Calculated properties

## Mg2Ir2Zn3 (space group C2/m)
r²SCAN results
heat of formation: -0.32 eV atom⁻¹

## C8H6O4 (space group P-1)
r2SCAN+rVV10 results
heat of formation: -0.41 eV atom⁻¹